{"formula": "gallium selenide GaSe2", "sg": "P1, #1", "case": "V_Se defect, Wyckoff position 1a (0.5, 0.89, 0.24)", "xc": "r2SCAN+rVV10 with HSE06 band edges", "remark": "From another starting structure this defect rearranged the whole cell, so a lower form exists, its energies are upper limits, and its levels may be wrong", "300 K emission peak width (FWHM) for capture of a VBM hole by the -1 charge state [eV]": 0.39}
{"formula": "α-BiTaO4", "case": "Sn_Bi defect", "xc": "r2SCAN with HSE06 band edges", "remark": "further charges may be stable", "photoluminescence linewidth at room temperature for recombination of a conduction-band electron with the defect in charge state 0 [eV]": 0.63}
{"formula": "ordered ZnGe0.5Si0.5N2", "sg": "I-4, #82", "case": "C_N defect", "xc": "r2SCAN with HSE06 band edges", "photoluminescence linewidth at room temperature for recombination of a conduction-band electron with the defect in charge state 0 [eV]": 0.49}
{"formula": "rubidium terbium scandium telluride Rb2TbScTe4", "sg": "P2/m, #10", "case": "V_Sc defect", "xc": "r2SCAN+rVV10 with HSE06 band edges", "remark": "further charges may be stable", "photoluminescence linewidth at room temperature for recombination of a conduction-band electron with the defect in charge state -2 [eV]": 0.28}
{"formula": "double perovskite Sr2ScTaO6", "sg": "P21/c, #14", "case": "Mg_Sc defect", "xc": "r2SCAN with HSE06 band edges", "remark": "further charges may be stable", "photoluminescence linewidth at room temperature for recombination of a conduction-band electron with the defect in charge state 0 [eV]": 0.69}
{"formula": "wurtzite GaN", "case": "Ga_i defect", "xc": "r2SCAN with HSE06 band edges", "remark": "further charges may be stable", "300 K emission peak width (FWHM) for capture of a VBM hole by the +2 charge state [eV]": 0.53}
{"formula": "Ge3O4", "sg": "P42/mbc, #135", "case": "H_i defect", "xc": "r2SCAN with HSE06 band edges", "photoluminescence linewidth at room temperature for recombination of a conduction-band electron with the defect in charge state 0 [eV]": 0.66}
{"formula": "Sr3ScP3", "sg": "P21/c", "case": "Mn on Sc's site", "xc": "r2SCAN+rVV10 with HSE06 band edges", "remark": "further charges may be stable", "photoluminescence linewidth at room temperature for recombination of a conduction-band electron with the defect in charge state 0 [eV]": 0.33}